{"compound": "In2AgNaSe3Te", "space_group": "P1", "method": "r²SCAN", "remark": "doubtful: the cell and its end members may not have kept one structure", "formation energy referenced to the C2 phases of Ag2In2Se3Te and Na2In2Se3Te [meV/atom]": 9.260}